Simulation summary

formula & space group & system & method & remark & result \\
\hline
Ge4Nb2TaTi3 & Amm2 & - & OFR2 & - & near-Fermi-level density of states (DOS, window half-width ≈ 0.4 eV) 0.436 states/eV per atom \\
AlB2-type B2Zr & - & - & HSEsol & - & near-Fermi-level density of states (DOS, window half-width ≈ 0.4 eV) 0.088 states/eV per atom \\
Cr3Hf2Ir & P63/mmc & Ti_Hf center, 25% Ti doping & TM & - & near-Fermi-level density of states (DOS, window half-width ≈ 0.4 eV) 0.952 states/eV per atom \\
Pt3PdNi4 & P4mm & (110) surface, 7.6 Å film & DFT-PBEsol & - & magnetic moment 0.5 μB per atom \\
CoFe4NiSn6 & Immm & - & PET-OMat-S (machine-learned potential) & - & K0 91 GPa \\
P-AlCTi3 & - & Ga_Ti center, substituted fraction x = 1/24 & DFT (r2SCAN) & - & near-Fermi-level density of states (DOS, window half-width ≈ 0.4 eV) 0.636 states/eV per atom \\
Ru2Al3 & I4/mmm & Mn substituting for Al (next to 6 Al and 8 Ru), 1 in 15 & DFT (r2SCAN) & - & near-Fermi-level density of states (DOS, window half-width ≈ 0.4 eV) 0.291 states/eV per atom; near-EF spin polarization 3.63 %; total spin moment ms of the cell 2.955 μ_B; maximum site-projected spin moment 3.429 μ_B \\
As2AuCs5 & R-3m & - & DFT-PBEsol & - & single-crystal elastic constant C33 40.38 GPa; single-crystal elastic constant C44 3.87 GPa; Voigt-Reuss-Hill Poisson ratio ν_VRH 0.326; speed of sound (longitudinal, polycrystalline) 2.179 km/s; S-wave velocity of the polycrystalline material 1.107 km/s; Debye temperature ΘD from the average sound velocity 109.5 K \\
CaSn2Te3(11-20) & P-3m1 & 4.5 Å thick film & SOGGA & doubtful: it includes the strain energy of another functional's geometry & surface formation energy 0.3 J m⁻² \\
Co2Mg2Si & P4/mbm & - & hybrid DFT (HSE06) & - & near-Fermi-level density of states (DOS, window half-width ≈ 0.4 eV) 0.327 states/eV per atom \\
A15 IrMo3 & - & Fe_Ir center, substituted fraction x = 1/8 & DFT-PBEsol & - & substitutional energy 0.5 eV \\
Ag2CaGeSi(100) & I4mm & 4.3 Å thick film & HSE03 & - & near-Fermi-level density of states (DOS, window half-width ≈ 0.2 eV) 0.461 states/eV per atom \\
As2Ga6PSb3 & Cm & P_Ga× center (next to 2 As and 2 Sb), simulation box of 36 atoms & DFT (r2SCAN) & doubtful: the k-points may have missed a band edge, or a crossing of bands & calculated energy separation between the highest filled and lowest empty states 0.160 eV \\
NiTa & P4/nmm & - & hybrid DFT (HSE06) & - & calculated Eg 0.0 eV \\
TaNiGe & Pnma & (001) surface, 7.1 Å film & DFT (r2SCAN) & - & near-Fermi-level density of states (DOS, window half-width ≈ 0.2 eV) 0.822 states/eV per atom \\
Mg5ZnO6 & P4/mmm & Au substituting for Zn, 1 in 4 & r²SCAN+D4 & doubtful & total spin moment ms of the cell 0.375 μ_B; maximum site-projected spin moment 0.198 μ_B \\
MoTe2 & P-6m2 & Sb substituting for Mo (site 2 of 3), 1 in 12 & r²SCAN+rVV10 & - & unit cell dimension a 3.599 angstrom; c 28.57 angstrom; mean distance between the dopant and its 6 nearest neighbours 2.944 angstrom; ΔV/V (per-atom volumes) 2.437 % \\
SrCa3Zn2 & P4/mmm & - & r²SCAN-L & doubtful: it includes the strain energy of another functional's geometry & formation energy -0.1 eV atom⁻¹ \\
NbO4Ti(110) & I41md & 4.7 Å thick film & DFT (r2SCAN) & - & mean NN distance 1.868 angstrom; slab thickness between the outermost nuclei 4.435 angstrom; shortest interatomic distance 1.845 angstrom \\
Ba3Ca4(001) & I4/mmm & 15.5 Å thick film & DFT (r2SCAN) & - & near-Fermi-level density of states (DOS, window half-width ≈ 0.2 eV) 1.424 states/eV per atom \\
As6Ga5In3P2 & C2 & Ga_In× center (next to 3 As and 1 P), supercell size: 32 atoms, reference: pure elements & OFR2 & doubtful: it includes the strain energy of another functional's geometry & defect formation enthalpy ΔHf -0.2 eV \\
CaAuBi & F-43m & (110) surface, 4.8 Å film & DFT (r2SCAN) & - & surface formation energy 0.7 J m⁻² \\
chalcopyrite CuAlS2 & I-42d & Sb substituting for Cu, 1 in 10 & hybrid DFT (HSE06) & doubtful: it includes the strain energy of another functional's geometry & substitutional energy 3.6 eV \\
NbMoS2Se2 & C2/m & sheet, 2 layers & r²SCAN+D3(BJ) & - & WF 6.0 eV \\